With DFT-PBEsol, we obtain for ZrSi2Ge (I4/mmm) an elastic constant C44 of -14.49 GPa, a Drude plasma energy (mean over directions) of 6.361 eV, a Drude plasma energy (in the basal plane) of 6.621 eV, a Drude plasma energy (along c) of 5.806 eV, a resistivity times mean free path, ρλ (mean over directions) of 9.068 10⁻¹⁶ Ω m² and a resistivity times mean free path, ρλ (in the basal plane) of 8.790 10⁻¹⁶ Ω m².